At the DD-PBE0 on HSE06 geometries level, B(C)–Cᵢ in diamond (carbon) (charge 0, spin 1/2, about Cs symmetry, nucleus: C with 4 C at 1.44 to 1.58 Å, 2.2 Å from the atom with the most spin, mean of 2 alike) shows an A_iso(¹³C) of 70.1 MHz, an axial component b of the carbon-13 hyperfine tensor (A∥ = a + 2b) of 6.22 MHz and a site spin magnetisation (Voronoi-cell integration) of 0.046 electrons.